* a Si dangling bond (backed by three O) near the interface of SiO2 on Si0.75Ge0.25(110) strained to Si, 4.3 Å into the amorphous SiO2 from interface 2, total charge 0, reaction: Si-H + HF → Si-F + H2: r²SCAN (remark: one path at one site in one model; not checked against measurements) reactant-state energy measured from the neutral passivated site and a gas-phase HF molecule at infinite separation -0.33 eV, relative energy of the transition structure (zero: neutral passivated defect alone + gaseous HF) 1.24 eV, asymptotic reaction energy (separated reactants to separated products) -1.45 eV